Compound	Space group	System	Functional	Remark	Result	experiment
Ti₂CSi	No. 59	at p = 12 GPa	SCAN	-	DOS near EF (about ±0.2 eV) 0.318 states/eV per atom	-
CoAg	P-6m2	-1% biaxial strain in the (11-20) plane	DFT-PBEsol	-	DOS near EF (about ±0.2 eV) 1.178 states/eV per atom; average vF 2.945 10⁵ m/s; spin polarisation in the vicinity of the Fermi level -74.29 %; largest atomic spin magnetic moment 1.734 μ_B; mean biaxial stress (tension positive) -2.461 GPa	-
GaLuO₃	No. 8	-	DFT-PBEsol	doubtful	directional harmonic mean hole mass ⟨1/mh*⟩⁻¹ 4.929 m_0	-
GeSi₃C₃Sn	No. 156	-	WC	doubtful: it includes the strain energy of another functional's geometry	heat of formation 0.40 eV atom⁻¹	-
NbTiSr₂O₆	No. 123	-	DFT-PBEsol	-	volumetric mass density 5.501 g/cm³; avg. NN distance rNN 2.123 angstrom; lattice parameter along the a axis 3.962 angstrom; c-axis lattice parameter 7.923 angstrom; mean bond length between the Ti site and its 5 nearest neighbours 1.976 angstrom	-
rocksalt CaS	No. 225	biaxially strained by -1.5% in the (001) plane	GW (G₀W₀@LDA)	-	theoretical lowest direct bandgap 5.005 eV	unstrained CaS (Fm-3m): smallest direct gap 5.3 eV
rutile WO₂	No. 136	biaxially strained by -3% in the (110) plane	optB88-vdW	-	DOS near EF (about ±0.2 eV) 0.212 states/eV per atom	-
SnSb₂Se₂Te₂	-	2D slab, uniaxial strain of +1.6% parallel to the shortest primitive vector	DFT-PBE	doubtful	ionization potential (IP) 4.57 eV	-
TiHfC₂	No. 59	-	PET-OMAD-S (machine-learned potential)	-	incompressibility 244 GPa	-
RbNbN2	R-3m	-	MS2	doubtful: it includes the strain energy of another functional's geometry	heat of formation -0.65 eV atom⁻¹	-
InNaO	No. 216	-	DFT-PBE	-	softest optical mode frequency at q = 0 (negative if unstable) 26.55 cm^-1	-
SnIn	No. 67	-	rev-vdW-DF2	-	DOS near EF (about ±0.2 eV) 0.490 states/eV per atom; average vF 10.12 10⁵ m/s	-